compound & system & theory & remark & position of the vertical +2 → +1 level above the top of the valence band of In0.5Ga0.5As [eV] & E_rel (q: +2 → +1, after the vertical transition) [eV] & ΔQ = (Σ m_i ΔR_i²)^½ between charge states +2 and +1 [amu^½ Å] \\
\hline
Ga on As's site near the interface of Al2O3 on In0.5Ga0.5As(110) & 9.1 Å into the In0.5Ga0.5As from interface 2, the lower (110) face of In0.5Ga0.5As against Al2O3, at a site bonded to 2 Ga + 2 In & HSE06 hybrid DFT & one site in one model; one charge is only metastable; this method missed its lab check; includes rebonding & 0.08 & 0.30 & 4.5 \\